Simulation summary

## Cu2CdTiS2Te2 (space group Fmm2, #42), at p = 2 GPa
r2SCAN results
lowest zone-centre optic mode frequency (negative when imaginary): 44.42 cm-1

## rock-salt CdS (space group Fm-3m, #225), +1.5% uniaxial strain parallel to [001]
PBEsol+D3(BJ) results
lowest zone-centre optic mode frequency (negative when imaginary): 131.0 cm-1

## AgCu8 (space group I4/mmm, #139), under biaxial strain of +0.8% in the (001) plane
PBEsol results
lowest zone-centre optic mode frequency (negative when imaginary): 64.17 cm-1

## HfCoNiSi3 (space group R3m, #160), at p = 8 GPa
r2SCAN results
lowest zone-centre optic mode frequency (negative when imaginary): 121.3 cm-1

## CoAg5 (space group P4/mmm, #123)
r2SCAN results
lowest zone-centre optic mode frequency (negative when imaginary): 54.35 cm-1

## CdMgSSe (space group P-4m2, #115)
r2SCAN results
lowest zone-centre optic mode frequency (negative when imaginary): 45.61 cm-1
average high-frequency dielectric constant: 4.865
static refractive index n(0) averaged over directions: 2.206
birefringence (n_e − n_o): -0.014

## Rh2PdSi2 (space group P4/mbm, #127)
HSE06 results
lowest zone-centre optic mode frequency (negative when imaginary): 53.27 cm-1

## In4NSbPAs (space group Cm, #8), under uniaxial strain of +1.5% in the [010] direction, other dimensions fixed
r2SCAN results
lowest zone-centre optic mode frequency (negative when imaginary): 42.12 cm-1

## TiAs2O6F2 (space group P-3)
HSE06+D3 results
lowest zone-centre optic mode frequency (negative when imaginary): 91.75 cm-1

## Sc4Ga3Si5 (space group Cm, #8)
PBEsol results
lowest zone-centre optic mode frequency (negative when imaginary): 96.74 cm-1

## Ba2CrSbO6 (space group Fm-3m, #225), under biaxial strain of +1.5% in the (111) plane
r2SCAN results
remark: doubtful: two programs disagree under PBEsol
lowest zone-centre optic mode frequency (negative when imaginary): 124.1 cm-1

## ZnGe3O4 (space group Pmm2, #25)
r2SCAN+rVV10 results
lowest zone-centre optic mode frequency (negative when imaginary): -133.2 cm-1